Simulation summary

crystal & symmetry & functional & effective valence band density of states (300 K) [per cm³] & splitting between the top valence band and the next same-spin band [eV] & energy offset to the valence-band maximum of the other spin channel [eV] \\
\hline
Fr$_{2}$FeSe$_{2}$ & Ibam, #72 & r2SCAN+rVV10 & 5.2e+20 & 0.00 & 0.42 \\